Compound	Functional	Remark	Result
disilicon dinitride oxide (110) (Cmc21) deposited on barium sulfide (100) (Fm-3m)	r²SCAN+rVV10	-	interface separation energy 1.28 J m-2; closest atomic contact across the interface 2.12 angstrom; interface dipole barrier 1.34 eV
titanium nitride (100) (Fm-3m) deposited on copper indium telluride (110) (I-42d), coincidence cell 3	r²SCAN+rVV10	this method failed a lab check: work of separation	interface separation energy 0.800 J m-2
SrZn2P2(0001) (P-3m1) deposited on alumina(0001) (R-3c)	r²SCAN+rVV10	-	interface separation energy 1.12 J m-2; closest atomic contact across the interface 2.03 angstrom; interface dipole barrier 0.219 eV
Fm-3m Au(100) on Pa-3 MgTe2(100), fit 3	r²SCAN+rVV10	this method failed a lab check: work of separation	interface separation energy 0.982 J m-2
I4/mmm In(101) on Fm-3m Fe3Si(100)	r²SCAN+rVV10	-	interface separation energy 2.56 J m-2; closest atomic contact across the interface 2.64 angstrom; work function difference (In minus Fe3Si) -0.288 eV
palladium monotelluride (10-10) (P63/mmc) deposited on NdZn(110) (Pm-3m)	r²SCAN+rVV10	-	interface separation energy 2.39 J m-2; closest atomic contact across the interface 2.51 angstrom; work function difference (PdTe minus NdZn) 1.53 eV
dititanium nitride (111) (P42/mnm) deposited on gold(100) (Fm-3m)	r²SCAN+rVV10	-	interface separation energy 3.75 J m-2; closest atomic contact across the interface 2.42 angstrom; work function difference (Ti2N minus Au) -0.887 eV
YNi2(110) (Fd-3m) deposited on cadmium sulfide (110) (F-43m)	r²SCAN+rVV10	this method failed a lab check: work of separation	interface separation energy 2.16 J m-2
aluminum phosphide (110) (F-43m) deposited on Ca3SnO(110) (Pm-3m)	r²SCAN+rVV10	-	interface separation energy 0.955 J m-2; closest atomic contact across the interface 2.64 angstrom; interface dipole barrier 2.13 eV
cobalt distannide (110) (I4/mcm) deposited on aluminum(100) (Fm-3m)	r²SCAN+rVV10	-	interface separation energy 1.85 J m-2; closest atomic contact across the interface 2.37 angstrom; work function difference (CoSn2 minus Al) 0.169 eV
F-43m CdSe(100) on P4/nmm AcOBr(001)	r²SCAN+rVV10	-	interface separation energy 0.484 J m-2; closest atomic contact across the interface 3.01 angstrom; interface dipole barrier -0.0643 eV
TiTc(100) (Pm-3m) deposited on AuSn4(010) (Ccce)	r²SCAN+rVV10	-	interface separation energy 3.54 J m-2; closest atomic contact across the interface 2.69 angstrom; work function difference (TiTc minus AuSn4) -0.110 eV
hafnium nitride (100) (Fm-3m) deposited on Ca3PN(110) (Pm-3m)	r²SCAN+rVV10	this method failed a lab check: work of separation	interface separation energy 0.902 J m-2
titanium dioxide (110) (brookite type) with a platinum(111) overlayer	r²SCAN+rVV10	this method failed a lab check: a work of adhesion's change between two substrates	work of interfacial separation per unit area 0.820 J m-2; Wad (capped at 2γ_metal) 0.817 J m-2; contact angle θ 128 deg
SrSn2As2(0001) (R-3m) deposited on Ba2ZrO4(001) (I4/mmm)	r²SCAN+rVV10	this method failed a lab check: work of separation	interface separation energy 0.305 J m-2
cadmium sulfide (10-10) (P63mc) deposited on cadmium diarsenide (100) (I4122)	r²SCAN+rVV10	-	interface separation energy 0.493 J m-2; closest atomic contact across the interface 2.56 angstrom; interface dipole barrier 0.00690 eV